Calculated properties

Au2GeSe3 (P31m, trigonal) was studied in DFT-PBEsol, where its electronic DOS in a window of about ±0.4 eV centered on the Fermi energy equals 0.520 states/eV per atom and its E − E(Cc) equals 122.5 meV atom⁻¹.
the nickel tungsten sulfide NiWS4 (P2/c, monoclinic) was studied in HISS, where its volume equals 16 Å^3/atom.
the Pd-Al-Sn compound PdAlSn (R3m, rhombohedral) was studied in DFT (LDA), where its electronic DOS in a window of about ±0.2 eV centered on the Fermi energy equals 0.408 states/eV per atom and its ⟨v_F⟩ equals 7.069 10⁵ m/s.
Within rVV10, C4H12CdI2N4S4 (Fdd2, orthorhombic) is found to have a volume of 15 Å^3/atom.